MS0 predicts that BaPtAuBiSb (P2₁/m, #11) has an E_f of -0.79 eV per atom.
vdW-DF gives a sheet of InSnCrF6 (P3) (1 layer) an E_f of -2.42 eV per atom.
r2SCAN+rVV10 predicts that Cs2CuMnI6 (I4/mmm) has an E_f of -1.25 eV per atom.
HSE06 gives TaNb6Mo2 (C2/m) (remark: doubtful: it includes the strain energy of another functional's geometry) an E_f of -0.08 eV per atom.
HSE06 gives Ru₃Ir₈ (C2/m, #12) (remark: doubtful: it includes the strain energy of another functional's geometry) an E_f of -0.03 eV per atom.
LDA gives ordered CsK₀.₅Rb₀.₅Se₃ (Cm, #8) (remark: doubtful: it includes the strain energy of another functional's geometry) an E_f of -0.80 eV per atom.
PET-OMAD-S (machine-learned potential) predicts that MgGaAs (C2, #5) has an E_f of -0.32 eV per atom.
r2SCAN predicts that HfTa₂Ge₂ (P4/mbm, #127) has an E_f of -0.47 eV per atom.
HSE06 gives TaMoRuRh₅ (Amm2, #38) an E_f of -0.50 eV per atom.
HSE06 predicts that VHf2Se6 (P-31m) (remark: doubtful: it includes the strain energy of another functional's geometry) has an E_f of -1.27 eV per atom.
PET-MAD-S 1.6 (machine-learned potential) gives SnGe2Se2Te (Cmc21) an E_f of -0.17 eV per atom.
LAK gives BaN₆ (P2₁/m, #11) (remark: doubtful: it includes the strain energy of another functional's geometry) an E_f of -0.30 eV per atom. When it is measured, the formation enthalpy is -22.3 kJ/mol (monoclinic, 298 K).
PBEsol gives CoAsP (P2₁/c, #14) an E_f of -0.54 eV per atom.
PET-OMat-S (machine-learned potential) gives BaSrPbS4 (P21/m) an E_f of -1.20 eV per atom.
PET-MAD-S 1.6 (machine-learned potential) predicts that K2PbSeTe (P21/m) has an E_f of -1.03 eV per atom.
LDA gives Fe₁₃Co₃ (P4/mmm, #123) (remark: doubtful: it includes the strain energy of another functional's geometry) an E_f of 0.08 eV per atom.
r2SCAN predicts that Y₂OS₂ (P2₁/c, #14) has an E_f of -2.98 eV per atom.
WC predicts that La2Ni3Pd2Au2 (Fmm2) (remark: doubtful: it includes the strain energy of another functional's geometry) has an E_f of -0.50 eV per atom.
PET-OMat-S (machine-learned potential) gives TaNb6Co6 (R-3m) an E_f of -0.19 eV per atom.
HSE06 predicts that Ag₃Pd₃InSb (Imm2, #44) has an E_f of -0.32 eV per atom.
HSE06 predicts that SrAu₆Si (R3̄m, #166) (remark: doubtful: it includes the strain energy of another functional's geometry) has an E_f of -0.26 eV per atom.
LDA gives Fe2PtNi (I4/mmm) (remark: doubtful: it includes the strain energy of another functional's geometry) an E_f of -0.06 eV per atom.
r2SCAN gives Co₃NiSe₈ (C2/m, #12) (remark: doubtful: it includes the strain energy of another functional's geometry) an E_f of -0.31 eV per atom.
PET-OMat-S (machine-learned potential) gives Y₇Ni₂TeSe (Imm2, #44) an E_f of -0.75 eV per atom.
PBEsol gives InSiO3 (P-31m) an E_f of -2.24 eV per atom.
r2SCAN gives h-BaTiO₃ an E_f of -3.40 eV per atom. As measured, BaTiO3 (P4mm) has a formation enthalpy of -1659.8 kJ/mol, or -3.4405 eV/atom (298 K).
PBEsol gives GaAlNAs (Pmn2₁, #31) an E_f of -0.55 eV per atom.
rVV10 gives W₂ReS₄Se₂ (Cm, #8) an E_f of -0.57 eV per atom.
MACE-MPA-0 (machine-learned potential) gives Ga₆P₅Sb (Cm, #8) an E_f of -0.24 eV per atom.
BLYP gives Fe₃S₄ (C2/m, #12) an E_f of -0.32 eV per atom.
TM gives TaRuRhGa (I4̄m2, #119) (remark: doubtful: it includes the strain energy of another functional's geometry) an E_f of -0.60 eV per atom.
r2SCAN predicts that Rb₂AuBi (Cmcm, #63) has an E_f of -0.52 eV per atom.